- clean Cu(111), ordered monolayer of the sulfonic acid C6H6O3S (R-SO3H → RSO3* + ½ H2, R = phenyl), 3.64 molecules per nm², 1 per cell: rev-vdW-DF2 (remark: this kind of calculation missed its lab check) SAM thickness (uncoated surface's top atom to molecules' top atom, H atoms excluded) 6.4 Å
- clean TiO₂ anatase (101), ordered monolayer of the thiol C11H24OS (R-SH → RS* + H*, R = 11-hydroxyundecyl, H* on a surface anion), 3.45 molecules per nm², 2 per cell: rev-vdW-DF2 (remark: this kind of calculation missed its lab check; protons moved, so the layer isn't quite the equation's product) SAM thickness (uncoated surface's top atom to molecules' top atom, H atoms excluded) 11.4 Å